Q: What does PBEsol give for an Al monovacancy in Al3Ir (space group P63/mmc) (remark: the same calculation in r2SCAN missed its lab check on diffusion in compounds; the crystal distorts easily, so it may depend on the cell)?
A: The Em in the basal plane is 0.01 eV and the c-axis migration barrier is 0.57 eV.

Q: What does r2SCAN + T-matrix and Boltzmann transport give for interstitial F in c-BP (+1 charge state, 1 × 10²⁰ defects per cm³, excluding phonon scattering by free carriers) (remark: this method missed its lab check on dopants that give free carriers; rough, as an atom is too loosely held to be harmonic; its structure depends on the supercell's size)?
A: The lattice thermal conductivity κL at 200 K is 407 W/(m K), the lattice thermal conductivity κL at 400 K is 182 W/(m K) and the lattice thermal conductivity κL at 600 K is 124 W/(m K).

Q: What does LAK on r2SCAN geometries give for an H atom (neighbours Zn at 1.68 Å (which has 4 O), Ga at 1.99 Å (4 O); nearest O at 2.15 and 2.41 Å) with the most spin in its sphere at interstitial H (charge 0; as H on metal; nearest metals Zn at 1.7 Å, Ga at 2.0 Å, In at 2.9 Å, In at 3.0 Å and Ga at 3.2 Å) in amorphous indium gallium zinc oxide with an atomic ratio of In:Ga:Zn = 2:1:2 (remark: a learned potential made the glass; the structure isn't a minimum in HSE06; this form is never the stable one in HSE06)?
A: The Fermi contact term of the ¹H hyperfine interaction is 759 MHz, the ¹H A-tensor principal value (smallest by absolute value) is 756 MHz, the ¹H hyperfine coupling tensor principal component (intermediate in magnitude) is 760 MHz and the largest-magnitude principal value of the ¹H hyperfine tensor is 762 MHz.

Q: What does HSE06 give for rock-salt SnAs (space group Fm-3m) (remark: not checked against measurements)?
A: The SF, summed over both spins is 31.8 Å⁻², the mean Fermi velocity vF is 16.4 ×10⁵ m/s and the density of states at the Fermi level is 0.287 states/(eV atom).

Q: What does rev-vdW-DF2//r2SCAN+rVV10 give for the reaction C2H2(g) → C2H2* (addition to dangling bonds; one C atom bonds to each site) at two neighbouring atoms of a step's edge (bare C and bare C) on 4H-SiC(0001) with single-bilayer steps and hydrogen passivation everywhere but the reaction site (2.62 nm² supercell) (remark: not checked against measurements)?
A: The E_ads of the unreacted molecule (negative = bound) is -0.20 eV and the energy of reaction, from isolated reactants to product is -4.17 eV.

Q: What does r2SCAN on HSE06 geometries give for F on O's site next to interstitial H in HfZrO4 (space group Pc) (polar orthorhombic phase, Hf and Zr in alternate (001) planes, charge -1, spin 1/2, on the O site with 1 Hf and 2 Zr at a mean 2.11 Å, about C1 symmetry, nucleus: Zr with 6 O at 2.12 to 2.48 Å, 1 F at 2.15 Å and 1 H at 2.16 Å, with the most spin) (remark: not checked against measurements; this charge is never the stable one)?
A: The quadrupolar coupling constant of ⁹¹Zr is 32.1 MHz.

Q: What does RPBE on r2SCAN geometries give for the N recoil in Si3N4 (beta-Si3N4, struck atom on no threefold rotation axis, 3 bonds to Si, box of 182 atoms at 0 K, initial kinetic energy 27.1 eV directed along [-0.28 -0.4 0.68 1], 27° from the vector to a bonded atom, N atom 2.8 Å ahead and 0.5 Å off the recoil line, single simulation) (remark: not checked against measurements)?
A: The maximum potential energy along the trajectory relative to the perfect crystal is 18.72 eV.

Task: estimate the r2SCAN result for Ga-doped polar orthorhombic Hf0.5Zr0.5O2 (Pca2₁) with Ga on 6.25% of cation sites and charge-compensating vacancies on 1.56% of O sites ((001) film, -3% biaxial strain, Hf15Zr15Ga2O63 SQS cell, homogeneous polarization switching with polar and spacer layers interchanged) (remark: not checked against measurements).
Answer: ferroelectric switching energy barrier 55.2 meV per formula unit, relative energy of the reversed state (initial state = 0, dopants not redistributed) 31.3 meV per formula unit and spontaneous polarisation along c, taken as half the switched charge 53.3 μC/cm²

Q: What does r2SCAN give for an O atom (bonded to 3 In and 1 Zn at 2.02 to 2.31 Å) in In-Zn-O in the amorphous phase (In:Zn at. ratio 1:1) (defect-free, melt-quenched sample 2) (remark: such values missed their lab check; a learned potential made the glass)?
A: The ¹⁷O QCC (C_Q) is -1.92 MHz and the quadrupolar asymmetry is 0.70.

Task: estimate the RPBE ΔSCF on r2SCAN+rVV10 geometries result for a surface Ru atom (bonded to 6 Al and 4 Ru, and to W of the adsorbate; 0.4 Å below the adsorbate-free surface's top heavy atom) beside intact adsorbed WF6 on pristine RuAl(110) (areal coverage of 1.00 per square nanometer) (remark: its lab check passed, but had no case like this; partly dissociated, with a bond stretched by over 18%; its calibration, in a metal, may not carry over; at best metastable, as a reacted form is lower).
Answer: Ru 3d5/2 BE (vs. EF, one-point calibration to experiment) 279.17 eV

Task: estimate the B2GP-PLYP-D3(BJ)//ωB97X-D3(BJ) result for cleavage of the CrF3–F bond in gas-phase CrF4 (remark: not checked against measurements).
Answer: 0 K bond dissociation energy 3.78 eV

Q: What does RPBE//r2SCAN+rVV10 give for the reaction PH3(g) → PH2* + H* (dissociative adsorption) at the two atoms of one dimer (bare Si and bare Si) on clean Si(001)-2×1 having a lone tin atom in the subsurface position just under the site (2.36 nm² supercell) (remark: r2SCAN+rVV10 missed its lab check on barriers; the adsorbed state is at another site)?
A: The activation barrier relative to the adsorbed state is 0.69 eV.

Q: What does r2SCAN+rVV10//rev-vdW-DF2 give for MoOCl* → MoCl* + O* on Mo(321) (remark: the same calculation in rev-vdW-DF2 missed its lab check)?
A: The ETS − EIS, with the adsorbed reactant as initial state is 0.54 eV.

Task: estimate the PBEsol ΔSCF on r2SCAN+rVV10 geometries result for a Cl atom (bonded to Hf; one of 4 alike) of intact adsorbed HfCl4 on low-cristobalite SiO2(101) with surface fluorine at an areal density of 4.9 nm⁻² (areal coverage of 0.61 per square nanometer) (remark: not checked against measurements).
Answer: Cl 2p3/2 BE shift (reference: Cl attached to Hf in HfCl4 vapor) -0.82 eV

Task: estimate the RPBE on r2SCAN+rVV10 geometries result for Ag/1T-TiS2 monolayer with one upper-face S monovacancy (one Ag atom, no substrate) (remark: the same calculation in r2SCAN+rVV10 missed its lab check).
Answer: adsorption energy at the most stable site, relative to the isolated atom (positive = bound) 1.34 eV, transition-state energy for penetration relative to the free atom 1.07 eV, most favourable site energy, adatom on the perfect sheet taken as zero -0.04 eV and relative energy of the pass-through transition state (zero: adatom on pristine sheet) 2.37 eV

Q: What does r2SCAN+rVV10//rev-vdW-DF2 give for CH3CH(CH3)O adsorbate on the silicon-terminated (111) face of TiSi2 in the C54 structure (remark: the same calculation in rev-vdW-DF2 missed its lab check)?
A: The formation energy taking CH4(g), H2O(g) and H2(g) as reference states is 1.17 eV.